IrBa₂O₆ [Fm3̄m]
functional: vdW-DF2
density of states within about 0.2 eV of the Fermi level: 0.636 states/eV per atom

VMo₃S₈ [P6̄m2], at p = 3 GPa
functional: rev-vdW-DF2
change in volume: -5.266 %

NiHf₃ [I4/mmm]
functional: DFT (PBEsol)
density of states within about 0.2 eV of the Fermi level: 1.150 states/eV per atom

VO₂ [Cmcm]
functional: DFT (r2SCAN)
spin polarisation near the Fermi level: 99.88 %
largest spin moment on one atom: 1.744 μB

rock-salt ScN, +0.75% biaxial strain parallel to (110)
functional: hybrid DFT (HSE06)
computed smallest direct gap: 1.954 eV
energy relative to the unstrained cell: 2.003 meV/atom
mean in-plane stress, positive in tension: 3.744 GPa
experimental value: unstrained ScN (rock-salt, Fm-3m): smallest direct gap = 2.1 eV

IrLi₄O₄ [I4/m]
functional: PBEsol+SOC
remark: not the ground state
largest spin moment on one atom: 1.497 μB
largest orbital moment on one atom, in size: 0.088 μB

Sn₂Zr₃HfAs₂ [P3m1]
functional: SevenNet-0 (machine-learned potential)
lowest optical phonon at the zone centre (negative if imaginary): 52.87 cm⁻¹

Cd₂Pb₃Se₅ [R3̄m], +2% uniaxial deformation along [112̄0], cell otherwise fixed
functional: DFT (r2SCAN)
computed band gap: 0.63 eV

Ge₂Si₃C₇ [Amm2]
functional: rev-vdW-DF2
energy of formation: 0.95 eV/atom

ordered In₀.₅Ga₀.₅P [P3m1], -3% biaxial strain parallel to (0001)
functional: DFT (r2SCAN)
volume: 21.9 Å³/atom

PdO₂F₂ [P1̄], +0.8% biaxial strain parallel to (100)
functional: rev-vdW-DF2
energy relative to the unstrained cell: 0.299 meV/atom
mean in-plane stress, positive in tension: 0.757 GPa

CoTiGe [P6₃mc]
functional: MACE-MPA-0 (machine-learned potential)
elastic Debye temperature: 413.1 K

Ga₃Ir₂Mg₂ [C2/m]
functional: DFT (PBEsol)
energy of formation: -0.44 eV/atom

SnCs₂F₆ [Fm3̄m]
functional: DFT (r2SCAN)
lowest optical phonon at the zone centre (negative if imaginary): 53.52 cm⁻¹
mean electronic relative permittivity: 2.038
long-wavelength refractive index (mean over directions): 1.427
birefringence (extraordinary less ordinary index): 0.000

Ag₅Ni₃ [Cmmm], ISPIN = 1
functional: WC
remark: doubtful
density of states within about 0.4 eV of the Fermi level: 1.313 states/eV per atom

In₃Fe₂ [P3̄m1], -1% biaxial strain parallel to (0001)
functional: PBEsol+DMFT
largest lasting moment of a d shell in the paramagnet: 1.671 μB
largest instantaneous moment of a d shell: 2.228 μB
mass enhancement of the quasiparticles: 4.129

Cd₃PbSSe₃ [P3m1]
functional: hybrid DFT (HSE06)
computed smallest direct gap: 1.987 eV
hole mass (harmonic mean over directions): 0.789 m_e

ordered MgSe₀.₈Te₀.₂ [I4/m]
functional: PET-OMAD-S+D3(BJ) (machine-learned potential)
energy of formation: -1.19 eV/atom

NbTaO₅ [Pm], +1.6% biaxial strain parallel to (001)
functional: hybrid DFT (HSE06)
computed smallest direct gap: 3.392 eV

NbO₂ [I4₁/amd], -3% biaxial strain parallel to (001)
functional: LAK
density of states within about 0.2 eV of the Fermi level: 0.193 states/eV per atom

Ag3PS4 [Pmn21], +4.5% shear strain between [001] and [010]
functional: DFT (r2SCAN)
mean electron mass: 0.25 m_e

PtIrBaO₆ [P312], +0.5% biaxial strain parallel to (0001)
functional: hybrid DFT (HSE06)
largest spin moment on one atom: 1.466 μB
energy relative to the unstrained cell: 0.480 meV/atom
mean in-plane stress, positive in tension: 1.163 GPa

Y3Zn2Ga [P-3m1], +2.4% biaxial strain in the (0001) plane
functional: DFT (r2SCAN)
strain normal to the (0001) plane: -0.905 %

Li₆PO₅Br [F4̄3m]
functional: DFT (r2SCAN)
remark: doubtful
hole mass (harmonic mean over directions): 2.702 m_e

V₂Zr₃C₃N₂ [I4/mmm]
functional: vdW-DF3-opt1
remark: doubtful: it includes the strain energy of another functional's geometry
energy of formation: -1.12 eV/atom

CrNi6Al [P4/mmm], on the lattice of CrNi6Sn
functional: DFT (r2SCAN)
density of states within about 0.2 eV of the Fermi level: 1.078 states/eV per atom
spin polarisation near the Fermi level: 0.82 %

SnGaLiSe₄ [Aem2]
functional: AK13
remark: doubtful
hole mass (harmonic mean over directions): 1.292 m_e

Cr₂Lu₂C₃ [C2/m], +1.6% biaxial (100) strain at constant perpendicular cell length
functional: DFT (PBEsol)
energy relative to the unstrained cell: 7.250 meV/atom
mean in-plane stress, positive in tension: 5.770 GPa

C₁₀H₃₄N₄Li₂O₂₂P₄ [P1̄]
functional: r2SCAN+D3(BJ)
volume: 8.4 Å³/atom

ReNaO₄ [I4₁/amd]
functional: DFT (PBEsol)
remark: doubtful
mean distance to the nearest neighbour: 1.841 Å

GaMn₂VO₆ [R3]
functional: DFT (LDA)
density of states within about 0.2 eV of the Fermi level: 0.438 states/eV per atom
spin polarisation near the Fermi level: 83.52 %
largest spin moment on one atom: 4.006 μB

Sc₂Pr₂PbO₇ [I4/mmm], at p = 6 GPa
functional: DFT (PBEsol)
change in volume: -3.705 %